Computed values

crystal  case  method  remark  log10 of the forward rate constant in s⁻¹ (200 °C)  log10 of the forward rate constant in s⁻¹ (300 °C)  log10 of the forward rate constant in s⁻¹ (400 °C)  log10 of the reaction probability per collision from the gas (300 °C, if the layer doesn't block it)
reaction Ni(EtCp)2* → Ni(EtCp)* + (EtCp)* on Al/Ni-terminated NiAl(110) precovered with 4.9 C2H5 per nm²  1.64 nm² cell  harmonic transition-state theory on optB88-vdW//rev-vdW-DF2  the same calculation in rev-vdW-DF2 missed its lab check on clean surfaces' barriers; only an estimate, as no saddle converged; may be too fast, as any rise to the separated fragments isn't counted  -7.0  -3.7  -1.3  -12.8